formula & case & theory & remark & result \\
\hline
Si(100)-(2×1), with one Cl on each dimer atom & etch step (*Si)2(*SiCl)SiCl + Cl(g) → (*Si)(*SiCl)SiCl2 + *Si• (Cl• breaking the Si-Si back bond), 1.18 nm² cell & HSE06-D3(BJ)//r2SCAN+rVV10 & not checked against measurements; its electronic state is in doubt; other bonds change too; without the halogen atom's spin-orbit coupling & reaction energy (from the separated reactants to the product) -1.37 eV \\
clean (100)-oriented TiN surface & reaction [C4H9S]* + Ru(C6H6)(chd) → [C4H9S]Ru(C6H6)* + chd (Ru(C6H6)(chd) = (benzene)(1,3-cyclohexadiene)ruthenium) at a full inhibitor layer of butanethiol (bound by BuSH → C4H9S* + ½ H2; 5.6 per nm²), less one molecule per cell,, 1.78 nm² cell & r2SCAN+rVV10 & not checked against measurements; the reference layer relaxed to a lower form & reaction energy (from the separated reactants to the separated products) 2.42 eV \\
formation of cyclo[C(CCH)CHCHCHCH]* and H* from cyclo[C(CHCH)CHCHCHCH]* on the CoAl(110) facet with Al/Co termination & - & rev-vdW-DF2 & not checked against measurements & reaction energy (each species adsorbed separately) -0.34 eV \\
reaction Ti(CH3CH(CH3)O)4* → Ti(CH3CH(CH3)O)3(CH3C(CH3)O)* + H* on Al-terminated Al3Ti(110) & - & RPBE//rev-vdW-DF2 & this method puts whole depositions too far uphill & reaction energy (each species adsorbed separately) 0.74 eV \\
bare molybdenum(110) & reaction Mo(CO)6 → Mo(CO)5* + CO* at a full inhibitor layer of HCOOH (bound by HCOOH → CHO2* + ½ H2; 7.2 per nm²), less one molecule per cell,, 1.54 nm² cell & r2SCAN+rVV10 & not checked against measurements; the inhibitors move aside, over an unknown barrier & reaction energy (from the separated reactants to the adsorbed products) -1.32 eV \\
bare Ta(110) & reaction aniline → C6H6N* + H* (by C-H scission), 1.23 nm² cell & RPBE//r2SCAN+rVV10 & not checked against measurements & reaction energy (from the separated reactants to the adsorbed products, with the surface annealed) -2.00 eV \\
the reaction CH3CH2CHC* → CH3CHCHC* + H* on Si-terminated C54-TiSi2(111) & - & RPBE//rev-vdW-DF2 & not checked against measurements & reaction energy (each species adsorbed separately) 0.53 eV \\
CHCHC* + O* -> CCHC* + OH* on Rh (111) & - & r2SCAN+rVV10//rev-vdW-DF2 & not checked against measurements; the slab's lower magnetic state isn't used & reaction energy (each species adsorbed separately) 0.48 eV \\
scission of chemisorbed N(CH$_3$)$_2$ into adsorbed CH$_3$NCH$_2$ and adsorbed H on CsCl-type RuSi(110) with Ru/Si termination & - & r2SCAN+rVV10//rev-vdW-DF2 & not checked against measurements & reaction energy (each species adsorbed separately) 0.13 eV \\
scission of Ir(CH$_2$CHCH$_2$)$_3$* into Ir(CH$_2$CHCH$_2$)$_2$(CH$_2$CCH$_2$)* and H* on the (011) face of IrSi terminated by Si (axes b < a < c) & - & RPBE//rev-vdW-DF2 & this method puts whole depositions too far uphill & reaction energy (each species adsorbed separately) -0.49 eV \\
surface reaction AlHCl_ads → AlH_ads + Cl_ads on single-crystal Ru(0001) & - & rev-vdW-DF2 & this method puts whole depositions too far uphill & reaction energy (each species adsorbed separately) 0.22 eV \\
amorphous HfO2 with 6.7 OH per nm² & reaction SiH3Me → SiH2Me* + H* (SiH3Me = methylsilane), 1.19 nm² cell & r2SCAN+rVV10 & not checked against measurements; one patch of a glass that a learned potential made; the product is barely a minimum & reaction energy (from the separated reactants to the adsorbed products) 0.22 eV \\